DFT results

1. Tl3AgZr2Se6 (C2/m): r2SCAN+rVV10 ΔE<sub>f</sub> -0.98 eV/atom
2. TiP<sub>2</sub>O<sub>7</sub> (P2<sub>1</sub>/c, monoclinic): r2SCAN hull distance 10 meV atom⁻¹, E<sub>coh</sub> per atom 5.82 eV/atom, density 2.86 g/cm3; vs experiment: TiP2O7 (cubic, Pa-3): density 3.106 g/cm³ (x-ray data)
3. KEuPO<sub>4</sub> (Pnma, orthorhombic): r2SCAN ΔE<sub>f</sub> -2.86 eV/atom
4. YRh4CuGa2 (P4/mmm): r2SCAN (remark: metallic, and in good metals electrons carry most of the heat) Wiedemann–Franz estimate of the electron thermal conductivity in PBEsol at 300 K 48 W m-1 K-1, K/μ 2.62, longitudinal elastic wave velocity (v<sub>l</sub>) 5.19 km s⁻¹, shear wave velocity 2.61 km s⁻¹, Debye velocity 2.93 km s⁻¹, characteristic Debye temperature Θ 356 K, κ<sub>L</sub>,min 0.96 W m-1 K-1